1. BeZn₄S₃Te₂ (space group R3m), biaxial ε_∥ = -1%, (101̄0) plane: r²SCAN (remark: without LO-TO splitting) highest Γ-point phonon frequency 518 cm-1
2. cobalt diboride (space group Pmmn): GGA-PBEsol (remark: without LO-TO splitting) highest Γ-point phonon frequency 762 cm-1